{"compound": "InAl5P6", "space_group": "C222, orthorhombic", "method": "r2SCAN meta-GGA", "remark": "doubtful", "mean electron effective mass [m_e]": 0.34}
{"compound": "InPO4", "space_group": "F-43m, cubic", "method": "MS-PBEl", "mean electron effective mass [m_e]": 0.50}
{"compound": "Zr3S5Te", "space_group": "P31m, trigonal", "method": "r2SCAN+rVV10", "mean electron effective mass [m_e]": 0.65}
{"compound": "VRhGe", "space_group": "F-43m, cubic", "method": "LAK", "mean electron effective mass [m_e]": 0.43}
{"compound": "CaHe2HfF6", "space_group": "Fm-3m", "method": "r2SCAN meta-GGA", "remark": "doubtful", "mean electron effective mass [m_e]": 2.38}
{"compound": "Mg2PbO4", "space_group": "Fd-3m, cubic", "method": "DFT-LDA", "mean electron effective mass [m_e]": 0.12}
{"compound": "Mg4SeO3", "space_group": "Pm-3m, cubic", "method": "r2SCAN meta-GGA", "mean electron effective mass [m_e]": 0.29}
{"compound": "In3AlSb2As2", "space_group": "C2, monoclinic", "method": "HSE06 hybrid DFT", "mean electron effective mass [m_e]": 0.05}
{"compound": "As2TeSeCl2", "space_group": "P-1", "method": "r2SCAN+D3(BJ)", "mean electron effective mass [m_e]": 0.55}
{"compound": "LaLuNb2O8", "space_group": "Cm", "method": "r2SCAN meta-GGA", "remark": "doubtful", "mean electron effective mass [m_e]": 1.45}
{"compound": "InScN2", "space_group": "I-42d, tetragonal", "method": "r2SCAN meta-GGA", "mean electron effective mass [m_e]": 0.45}
{"compound": "RbTl2NbSe4", "space_group": "I-42m, tetragonal", "method": "TM", "remark": "doubtful", "mean electron effective mass [m_e]": 0.99}
{"compound": "Sr2Ag2S2Se", "space_group": "C2/m, monoclinic", "method": "GGA-PBEsol", "mean electron effective mass [m_e]": 0.23}
{"compound": "LiHgSeI", "space_group": "R3m, rhombohedral", "method": "r2SCAN meta-GGA", "mean electron effective mass [m_e]": 0.06}
{"compound": "Ag2AlGaSSe3", "space_group": "P1, triclinic", "method": "r2SCAN meta-GGA", "mean electron effective mass [m_e]": 0.16}
{"compound": "B5N3PAs", "space_group": "Imm2", "method": "DFT-LDA", "mean electron effective mass [m_e]": 0.33}
{"compound": "SrVAsO6", "space_group": "P312", "method": "GGA-PBEsol", "mean electron effective mass [m_e]": 0.97}
{"compound": "Cs2RbKI4", "space_group": "Cmmm, orthorhombic", "method": "DFT-LDA", "mean electron effective mass [m_e]": 0.30}
{"compound": "SrZnOTe", "space_group": "Cmc21", "method": "GGA-PBEsol", "mean electron effective mass [m_e]": 0.19}
{"compound": "BaPbCdO2Br2", "space_group": "Cm, monoclinic", "method": "r2SCAN+rVV10", "mean electron effective mass [m_e]": 0.90}
{"compound": "SnPbInI7", "space_group": "Cm, monoclinic", "method": "TASK", "mean electron effective mass [m_e]": 1.07}
{"compound": "Al4AsP3", "space_group": "Pmm2, orthorhombic", "method": "GGA-PBEsol", "mean electron effective mass [m_e]": 0.30}
{"compound": "InGaAl3Sb5", "space_group": "Imm2", "method": "DFT-LDA", "mean electron effective mass [m_e]": 0.06}
{"compound": "Sc4S7O", "space_group": "Cm, monoclinic", "method": "HSE06 hybrid DFT", "mean electron effective mass [m_e]": 0.63}